Calculated properties

| compound | case | method | remark | result |
|---|---|---|---|---|
| Cu impurity at the coincidence interface of (110)-oriented Mo and (0001)-oriented Ti | one solute per 1.05 nm² of interface, lattice-matched at 15:14 surface cells with a 0.4° twist, mismatch strain of 1.4% and -0.6% taken up by Ti | r²SCAN | not checked against measurements; an idealized interface, with no sites tried inside the Ti; the partner has distorted; may depend strongly on the coverage; the host has moments that may be an artifact | ΔE_seg at the Ti fracture surface, referenced to the substitutional solute in bulk Mo (< 0 favors segregation) -0.69 eV |
| Ag at the coincidence interface of Mo(110) with Ru(0001) | one solute atom per 1.05 nm², matched at 15:16 surface cells, rotated by 24.7°, Ru strained by 3% and 0.9% | r²SCAN | not checked against measurements; an idealized interface, with no sites tried inside the Ru | ΔE_seg at the Ru fracture surface, referenced to the substitutional solute in bulk Mo (< 0 favors segregation) -1.84 eV |